DFT results

an antipolar Pbca Hf₀.₅Zr₀.₅O₂ (010) slab in vacuum (4 cation layers) (indexed on a 10.0 × 5.2 × 5.1 Å cell, Hf and Zr in alternate planes, bare) was studied in PBEsol on r2SCAN+rVV10 geometries (remark: not checked against measurements; it may have no barrier to the lower form; only metastable), where its surface energy (mean of both faces) equals 1.65 J/m2, its energy relative to the bulk monoclinic (P21/c) phase equals 694.3 meV per cation and its magnitude of the difference between its faces' vacuum levels equals 0.00 eV.
a slab model of the monoclinic ZrO₂ (101) surface (P21/c, free-standing, 8 cation layers) (with 2 H2O taken up on each face per 42 Å² cell) was studied in r2SCAN+rVV10 (remark: this method missed its lab check), where its surface energy (mean of both faces, relative to the crystal and free H2O at 0 K) equals 0.43 J/m2 and its energy change from the bare film (per H2O taken up, negative if favorable) equals -1.943 eV.
an unsupported (100) slab of rutile TiO₂ (space group P42/mnm) containing 6 cation layers (2×2 cell, with 1 × (O replaced by 2 Cl) on each face per 54 Å² cell) was studied in PBEsol on r2SCAN+rVV10 geometries (remark: not checked against measurements), where its surface energy (mean of both faces, relative to the crystal and free HCl and H2O at 0 K) equals 0.62 J/m2, its energy change from the bare film (per O replaced by 2 Cl, taking up HCl and giving off H2O, negative if favorable) equals -0.658 eV and its magnitude of the difference between its faces' vacuum levels equals 0.02 eV.
an unsupported thin film of zincblende GaN (F-43m) cut parallel to (110), 10 cation layers thick (indexed on a 4.5 × 4.5 × 4.5 Å cell, 2×2 cell, with 3 H2O taken up on each face per 57 Å² cell) was studied in r2SCAN+rVV10 (remark: this method missed its lab check), where its surface energy (mean of both faces, relative to the crystal and free H2O at 0 K) equals 0.09 J/m2 and its energy change from the bare film (per H2O taken up, negative if favorable) equals -2.590 eV.
Within r2SCAN+rVV10, the 6-cation-layer free-standing (100) slab of α-PbO₂-structured GeO₂ (Pbcn) (indexed on a 4.3 × 5.3 × 4.8 Å cell, with 1 HF taken up on each face per 25 Å² cell) (remark: not checked against measurements) is found to have a surface energy (mean of both faces, relative to the crystal and free HF at 0 K) of 0.60 J/m2, an energy relative to the bulk rutile (P42/mnm) phase and free HF at 0 K of 258.7 meV per cation, an energy of the crystal that it was cut from relative to the bulk rutile (P42/mnm) phase of 99.7 meV per cation and an energy change from the bare film (per HF taken up, negative if favorable) of -2.381 eV.
Within r2SCAN+rVV10 on rescaled PBEsol geometries, WSi₂(320) surface (C11b structure, unreconstructed, vicinal to (110)) (remark: not checked against measurements) is found to have a surface energy of 2.85 J/m2.
a vacuum-separated HfO₂ (011) slab containing 3 cation planes and constructed from the nonpolar orthorhombic structure (space group Pbcn) (indexed on a 4.9 × 5.7 × 5.2 Å cell, bare) was studied in one-shot HSE06 on r2SCAN+rVV10 orbitals and geometries (remark: not checked against measurements; it may have no barrier to the lower form; only metastable), where its surface energy (mean of both faces) equals 1.85 J/m2 and its energy relative to the bulk monoclinic (P21/c) phase equals 1520.6 meV per cation.
an unsupported (001) nanosheet of 6 cation layers taken from the θ polymorph of Al₂O₃ (C2/m) (indexed on a 11.8 × 2.9 × 5.6 Å cell, bare) was studied in HSE06 on r2SCAN+rVV10 geometries (remark: not checked against measurements), where its surface energy (mean of both faces) equals 1.89 J/m2 and its energy relative to the bulk α (corundum, R-3c) phase equals 381.7 meV per cation.
Within RPBE on rescaled PBEsol geometries, Ir(110) surface (Fm3̄m, no. 225) (unreconstructed) (remark: not checked against measurements) is found to have a surface energy of 2.62 J/m2.
the 10-cation-layer free-standing (001) slab of α-PbO₂-structured SnO₂ (Pbcn) (indexed on a 4.7 × 5.7 × 5.2 Å cell, bare) was studied in r2SCAN+rVV10 (remark: not checked against measurements), where its surface energy (mean of both faces) equals 1.90 J/m2, its energy relative to the bulk rutile (P42/mnm) phase equals 361.5 meV per cation, its energy of the crystal that it was cut from relative to the bulk rutile (P42/mnm) phase equals 41.3 meV per cation and its magnitude of the difference between its faces' vacuum levels equals 0.00 eV.
Experimentally, Pt (Fm-3m) has a mean surface energy of 2.28 J/m² (polycrystal). Within LDA on rescaled PBEsol geometries, the (335) surface of Pt (Fm-3m) (unreconstructed, vicinal to (111)) (remark: not checked against measurements) is found to have a surface energy of 2.19 J/m2.
Within LDA on r2SCAN+rVV10 geometries, a free-standing (100) film of 8 cation layers cut from rock salt (Fm-3m) ZnO (2×2 cell, with 2 H2O taken up on each face per 36 Å² cell) (remark: the same calculation in r2SCAN+rVV10 missed its lab check) is found to have a surface energy (mean of both faces, relative to the crystal and free H2O at 0 K) of 0.05 J/m2 and an energy change from the bare film (per H2O taken up, negative if favorable) of -1.044 eV.
TiN(243) surface (Fm3̄m, no. 225) (unreconstructed, vicinal to Ti-ended (111), second lowest-energy edge termination in PBEsol at midway chemical potentials, whose least coordinated atom is Ti with 2 neighbours, stoichiometric) was studied in DFT (PBEsol) (remark: not checked against measurements), where its surface energy (chemical potentials midway between the pure elements' limits) equals 3.97 J/m2.
The (11 -1 1) surface of Ni (Fm3̄m, no. 225) (unreconstructed, vicinal to (100)) was studied in LDA on rescaled PBEsol geometries (remark: not checked against measurements), where its surface energy equals 2.94 J/m2.
Within r2SCAN+rVV10, a substrate-free (112̄0) slab of 8 cation planes cut from hexagonal La₂O₃ (space group P-3m1) (indexed on a 3.9 × 3.9 × 6.1 Å cell, with 2 HF taken up on each face per 41 Å² cell) (remark: not checked against measurements) is found to have a surface energy (mean of both faces, relative to the crystal and free HF at 0 K) of -0.74 J/m2, an energy relative to the bulk hexagonal (P-3m1) phase and free HF at 0 K of -239.4 meV per cation and an energy change from the bare film (per HF taken up, negative if favorable) of -2.655 eV.
Measurements on Co (Fm-3m) find a mean surface energy of 1.95 J/m² (solid-vapour, near melting point). Within DFT (PBEsol), the (30-31) surface of Co (P63/mmc) (unreconstructed, terrace ending in a close pair of planes, vicinal to (10-10), second lowest-energy edge termination in PBEsol, whose least coordinated atom is Co with 6 neighbours) (remark: not checked against measurements) is found to have a surface energy of 3.02 J/m2.